- TaN(11-20) [P-6m2]/BN(110) [F-43m] interface: r2SCAN+rVV10 shortest distance across 1.53 Å, interface dipole -1.33 eV
- Pb(111) [Fm-3m]/Ac2O3(0001) [P-3m1] interface: r2SCAN+rVV10 shortest distance across 2.41 Å, interface dipole 0.657 eV
- FeAs2(010) [Pnnm]/SrO(100) [Fm-3m] heterojunction, lattice match 2: r2SCAN+rVV10 with HSE06 band edges valence offset (film less substrate) 0.134 eV, conduction offset (film less substrate) -3.32 eV
- BaPd(111) [Cmcm] contact to MgS(100) [Fm-3m]: r2SCAN+rVV10 with HSE06 band edges (remark: this method failed a lab check: a barrier's change between two metals on one substrate) electron barrier 0.916 eV, hole barrier 2.92 eV
- InAs(110) [F-43m]/CdS(110) [F-43m] interface: r2SCAN+rVV10 work of separation 1.24 J/m², shortest distance across 2.55 Å, interface dipole -0.277 eV
- monolayer SiH stacked on monolayer MoSi2N4: r2SCAN+rVV10 with HSE06 band edges (remark: this method failed a lab check: barrier for holes) hole barrier from the lower sheet into the upper -0.400 eV
- GaN/AlxGa1−xN (x = 0.125) heterostructure on a (0001) ZnO substrate: HSE06 + SOC (remark: this method failed a lab check: barrier for holes) hole barrier from the first layer into the second 0.0646 eV
- P-6m2 NbN(10-10) on Fm-3m YSe(100): r2SCAN+rVV10 work of separation 1.98 J/m², shortest distance across 2.46 Å, contact potential 2.99 eV